First-principles data

| compound | space group | system | method | result |
|---|---|---|---|---|
| TiRu2Al5 | Pmmm | - | hybrid DFT (HSE06) | N(E) within ~0.2 eV of EF 0.231 states/eV per atom; GH 76.92 GPa; modulus of elasticity (Hill average) 199.9 GPa; Poisson's ratio (Voigt–Reuss–Hill average) 0.299; speed of sound (longitudinal, polycrystalline) 6.904 km s⁻¹; transverse acoustic velocity vT in polycrystalline form 3.695 km s⁻¹ |
| TiMn2Se6 | P-3m1 | on the lattice of TiMn2S6 | rev-vdW-DF2 | N(E) within ~0.2 eV of EF 0.527 states/eV per atom; degree of spin polarisation around EF -30.08 %; maximum site-projected spin moment 2.453 μ_B; magnetocrystalline anisotropy energy (MAE, easy axis positive) 0.038 meV atom⁻¹; magnetocrystalline anisotropy constant K (K > 0 for an easy axis) 0.344 MJ/m³; μ_orb of the most magnetic element 0.026 μ_B |
| Zr8Mo | I4/mmm | - | hybrid DFT (HSE06) | N(E) within ~0.2 eV of EF 1.245 states/eV per atom |
| Ca4RhGa3 | Pmm2 | - | DFT (r2SCAN) | N(E) within ~0.2 eV of EF 0.548 states/eV per atom |
| MoSi2-type HfPd2 | - | - | DFT (LDA) | N(E) within ~0.2 eV of EF 0.606 states/eV per atom; mean magnitude of the group velocity on the Fermi surface 4.360 10⁵ m/s |
| HfMn2Sb2 | I4/mmm | - | HSEsol | N(E) within ~0.2 eV of EF 0.479 states/eV per atom; degree of spin polarisation around EF -22.40 %; maximum site-projected spin moment 3.988 μ_B |
| Ti4C3O | R-3m | - | DFT (LDA) | N(E) within ~0.2 eV of EF 0.372 states/eV per atom |
| BaSrNi2Zn2Ge4 | C222 | under an applied pressure of 8 GPa | SCAN+rVV10 | N(E) within ~0.2 eV of EF 0.444 states/eV per atom |
| MgY2 | I4/mmm | - | DFT (r2SCAN) | N(E) within ~0.2 eV of EF 1.312 states/eV per atom; mean magnitude of the group velocity on the Fermi surface 2.151 10⁵ m/s; GH 26.77 GPa; modulus of elasticity (Hill average) 65.85 GPa; stiffness matrix element C11 67.73 GPa; stiffness matrix element C12 29.98 GPa |
| Ba4Pd | Fdd2 | - | DFT (LDA) | N(E) within ~0.2 eV of EF 0.750 states/eV per atom |
| UNi4Zn | F-43m | +2.4% biaxial (001) strain at constant perpendicular cell length | r2SCAN+SOC | N(E) within ~0.2 eV of EF 1.335 states/eV per atom; strain energy per atom 18.11 meV atom⁻¹; mean in-plane stress σ∥ (positive = tensile) 8.553 GPa |
| Fe2Pd6CuAg | Cm | - | rSCAN | N(E) within ~0.2 eV of EF 0.563 states/eV per atom; degree of spin polarisation around EF -47.03 %; maximum site-projected spin moment 3.278 μ_B |
| HfZrCdC | Amm2 | - | v2-sregTM | N(E) within ~0.2 eV of EF 0.376 states/eV per atom |
| GeSi6C3 | R3m | - | rev-vdW-DF2 | N(E) within ~0.2 eV of EF 0.227 states/eV per atom |
| Ir8Si | I4/mmm | cell parameters taken from Ni8Si | HSEsol | N(E) within ~0.2 eV of EF 0.609 states/eV per atom |
| W5Mo4 | I4/mmm | under uniaxial strain of +4.5% in the [110] direction, other dimensions fixed | DFT-PBEsol | N(E) within ~0.2 eV of EF 0.537 states/eV per atom; strain energy per atom 44.00 meV atom⁻¹; uniaxial stress (tension positive) 19.22 GPa |
| SrCaPd2Al4Si2 | C2 | -1.2% biaxial strain in the (100) plane | hybrid DFT (HSE06) | N(E) within ~0.2 eV of EF 0.219 states/eV per atom; mean in-plane stress σ∥ (positive = tensile) -1.997 GPa |
| NaNi2Ga | P6_3/mmc | - | hybrid DFT (HSE06) | N(E) within ~0.2 eV of EF 0.274 states/eV per atom; GH 23.51 GPa; modulus of elasticity (Hill average) 58.23 GPa; stiffness matrix element C11 133.0 GPa; stiffness matrix element C12 37.19 GPa; stiffness matrix element C13 3.03 GPa |
| Rh5Co | P-3m1 | +1% biaxial (0001) strain at constant perpendicular cell length | DFT-PBEsol | N(E) within ~0.2 eV of EF 1.321 states/eV per atom; degree of spin polarisation around EF -7.64 %; maximum site-projected spin moment 1.714 μ_B; magnetocrystalline anisotropy constant K (K > 0 for an easy axis) 0.263 MJ/m³; μ_orb of the most magnetic element 0.102 μ_B; strain energy per atom 5.257 meV atom⁻¹ |
| HfTaW2Ge2 | P4mm | on the lattice of HfTaV2Ge2 | DFT-PBEsol | N(E) within ~0.2 eV of EF 0.493 states/eV per atom; stiffness matrix element C11 320.7 GPa; stiffness matrix element C12 401.1 GPa; stiffness matrix element C13 152.8 GPa; stiffness matrix element C33 478.0 GPa; stiffness matrix element C44 88.03 GPa |
| NbCo3Ge2 | P4/mmm | - | DFT (r2SCAN) | N(E) within ~0.2 eV of EF 0.577 states/eV per atom; degree of spin polarisation around EF 15.80 %; maximum site-projected spin moment 0.798 μ_B |
| Ti3CoPt2Si3 | P3m1 | +1% biaxial strain in the (0001) plane | DFT (r2SCAN) | N(E) within ~0.2 eV of EF 0.546 states/eV per atom; strain energy per atom 2.030 meV atom⁻¹; mean in-plane stress σ∥ (positive = tensile) 2.163 GPa |
| MoPt4Ni3 | I4/mmm | at 4.5 GPa | DFT (r2SCAN) | N(E) within ~0.2 eV of EF 1.251 states/eV per atom |
| W4MoN5 | P-6m2 | (11-20)-plane biaxial strain: -1.5% | DFT (r2SCAN) | N(E) within ~0.2 eV of EF 0.521 states/eV per atom; mean in-plane stress σ∥ (positive = tensile) -12.60 GPa |